* copper (Cu) (No. 225), atomic Br_ads on the (111) face, unreconstructed vicinal (332), close-packed B-type steps (triangular microfacet), terrace width 11.7 Å, one Br per 7.6 Å of step length, Br at a step site bound to 2 step-edge Cu: DFT-PBEsol (remark: converged only to about 0.04 eV) change in the work function from the clean surface's 0.35 eV
* Rh (Fm-3m), solute Si on the (111) surface, unreconstructed, with the B step (close-packed, with a triangular microfacet), on the vicinal (332) surface with terraces 12.3 Å wide, one Si per 8.0 Å of step, with Si as an adatom on the terrace, in an hcp hollow: DFT-PBEsol (remark: converged only to about 0.04 eV) change in the work function from the clean surface's -0.02 eV
* iridium (Ir) (No. 225), solute element Mn at the (111)-oriented free surface, substitutional Mn in the Ir edge row of a close-packed step (type B, triangular microfacet), Mn–Mn spacing 8.1 Å along the step, unreconstructed vicinal (332) with 12.5 Å terraces: DFT-PBEsol (remark: converged only to about 0.04 eV) change in the work function from the clean surface's -0.12 eV